Calculated properties

PBEsol gives AlInO3 in R-3 an average volume per atom of 11 Å³ per atom.

PBEsol predicts that Ti3TaCo8 in R3m has a DOS within ~0.4 eV of E_F of 1.397 states/eV per atom and a spin polarization near the Fermi level of -3.93 %.